First-principles data

Formula  Symmetry  Method  Remark  Calculated bandgap energy [eV]  measured
rock-salt LaSe  Fm-3m  r2SCAN  -  0.0  band gap = 0 eV (NaCl type, a metal, no gap)
Tl₄SiS₄  Cc, monoclinic  an optimally tuned hybrid with spin-orbit coupling  -  2.4  Tl4SiS4 (phase not stated): band gap = 2.2 eV
Li2MgO2  P-3m1  DD-r²SCANH  -  8.9  -
CsKFe4O7  P63mc  HSE06  -  3.6  -
YIn  P4/mmm, tetragonal  r2SCAN  -  0.0  -
Cs₂WZn₂As₄  P4₂/mcm, tetragonal  r²SCAN+rVV10  -  0.6  -
CsSrBr3  Cmcm  DD-r²SCANH with spin-orbit coupling  -  7.3  -
lithium tetrahydridogallate (LiGaH₄)  P3₁21, trigonal  HSE06  -  6.2  -
Si₂O₃F₂  Fdd2, orthorhombic  DD-r²SCANH  -  11.5  -
cubic rubidium perchlorate  -  HSE06  -  7.2  -
lithium hexafluoroferrate(III) (Li₃FeF₆)  C2/m, monoclinic  HSE06  -  5.2  -
ordered AgTa₀.₅Nb₀.₅O₃  R3, rhombohedral  r²SCANh  -  3.2  -
CaMnSi  I4/mmm  r2SCAN  -  0.0  -
LiSi₂BO₆  I4̄, tetragonal  DD-r²SCANH  -  10.7  -
BaPa₂O₆  P4/mmm, tetragonal  HSE06  -  4.9  -
Na₈ZrO₆  R3̄, rhombohedral  HSE06  -  4.3  -
LaRhTe  Pnma, orthorhombic  PBE  -  0.0  -
CaPbFe₂O₆  Fm3̄m, cubic  r²SCAN+rVV10  -  0.0  -
ScTi₂VZn₂  P4/mmm, tetragonal  PBE  -  0.0  -
Ca₄Ni₃C₅  C2/m, monoclinic  PBE  -  0.0  -
vanadium diiodide (VI₂)  Pnma, orthorhombic  HSE06  -  3.2  -
Li₇Si₂NO₁₀  Cm, monoclinic  HSE06  -  7.2  -
CsSrBi  P4/nmm, tetragonal  HSE06 with spin-orbit coupling  -  1.0  -
HeSiO₂  P4̄m2, tetragonal  PBE0  -  8.3  -
Cu₂As₂Te₃I₂  P3̄m1, trigonal  r²SCAN+rVV10  -  0.6  -
LaZrI₆  P2/m, monoclinic  r²SCAN+rVV10  -  0.3  -
KLi₂P  Pmmn, orthorhombic  HSE06  -  1.7  -
CoPtO₄  P2₁/c, monoclinic  r2SCAN  -  0.0  -
NaLi3(SO4)2  C2  HSE06  -  7.6  -
iron(III) vanadate (FeVO₄)  I4/mmm, tetragonal  r²SCAN+U  -  0.8  FeVO4 (phase I, P-1): band gap = 2.1 eV
CsNdTe₂  R3̄m, rhombohedral  HSE06  4f levels left out  1.9  -
LaB₂C₂  I4/mcm, tetragonal  PBE  -  0.0  -